Simulation summary

[GGA-PBEsol] orthorhombic Hf5In3 (Cmmm): elastic Debye temperature = 249.7 K
[r²SCAN] orthorhombic PSc2Se (Pmmn): elastic Debye temperature = 474.3 K
[r²SCAN] rhombohedral KTe2Zr (R3m): elastic Debye temperature = 214.4 K
[GGA-PBEsol] tetragonal BCaMg2N3 (I4/mmm): elastic Debye temperature = 556.7 K
[GGA-PBEsol] rhombohedral Bi2LiO6Sc (R3): elastic Debye temperature = 314.1 K
[r²SCAN] Ta5V3N6 (C2/m): elastic Debye temperature = 548.6 K
[GGA-PBEsol] MnAlB (C2/m): elastic Debye temperature = 784.8 K
[r²SCAN] trigonal OSc2 (P-3m1): elastic Debye temperature = 518.6 K
[rigid-ion Morse (force field)] rutile O2Sn: elastic Debye temperature = 592.5 K; vs experiment: Debye temperature 563 K (rutile)
[GGA-PBEsol] rock-salt NNp: elastic Debye temperature = 334.7 K
[r²SCAN] orthorhombic Cd2O4Pt (Cmmm): elastic Debye temperature = 330.9 K
[GGA-PBEsol] tetragonal Be2SSe4Zn3 (I-4m2): elastic Debye temperature = 340.1 K
[r²SCAN] CdZr3N (Cmcm): elastic Debye temperature = 397.0 K
[r²SCAN] tetragonal CCoLa2Pt (P4/mmm), at the lattice parameters of La2CoAuC: elastic Debye temperature = 242.2 K
[GGA-PBEsol] orthorhombic AlGa3Ta4 (Pmm2): elastic Debye temperature = 333.5 K
[HSE] tetragonal BaPbSr (P4/nmm): elastic Debye temperature = 144.1 K